First-principles data

the reaction SiH3CH3* → CH3* + SiH3* on Si-terminated CoSi2(111) precovered with 3.4 acac per nm² (1.49 nm² cell, acac: acetylacetonate) was studied in harmonic transition-state theory on RPBE//rev-vdW-DF2 (remark: the surface itself rearranges; the layer has a lower arrangement that the search missed; the layer rearranges into a higher form than its reference, and a lower one may exist; the barrier may be too low, as DFT didn't follow the whole path; the reactant is unbound in this method, so this means little), where its base-10 logarithm of the forward reaction rate constant in s⁻¹ at 200 °C equals -13.3, its base-10 logarithm of the forward reaction rate constant in s⁻¹ at 300 °C equals -8.9 and its base-10 logarithm of the forward reaction rate constant in s⁻¹ at 400 °C equals -5.8.

Within harmonic transition-state theory on RPBE//rev-vdW-DF2, the surface reaction MoOCl₃_ads → MoOCl₂_ads + Cl_ads on Mo(110) with 7.1 × 10¹⁴ cm⁻² of preadsorbed CH₃ (surface cell area 1.12 nm²) (remark: the layer rearranges into a higher form than its reference, and a lower one may exist; the barrier may be too high, as the path starts above the reactants' lowest state; the saddle has no imaginary mode on a rigid slab; an earlier saddle may be higher; may be too fast, as any rise to the separated fragments isn't counted) is found to have a base-10 logarithm of the forward reaction rate constant in s⁻¹ at 200 °C of -0.1, a base-10 logarithm of the forward reaction rate constant in s⁻¹ at 300 °C of 2.2 and a base-10 logarithm of the forward reaction rate constant in s⁻¹ at 400 °C of 3.7.